Simulation summary

As measured, GaP (F-43m) has a bulk modulus of 89.3 GPa. According to DFT-PBEsol, zinc-blende GaP [F-43m] has an incompressibility of 85 GPa. At the DFT-PBEsol level, half-Heusler LuPtBi [F$\bar{4}$3m, No. 216] shows an incompressibility of 104 GPa. At the DFT (LDA) level, CsBa$_2$PCl$_2$ [P$\bar{6}$m2, No. 187] shows an incompressibility of 30 GPa. At the MACE-MPA-0 (machine-learned potential) level, ZrCu$_2$Al [Fm$\bar{3}$m, No. 225] (in the unit cell of ZrCu$_2$Cd) shows an incompressibility of 91 GPa.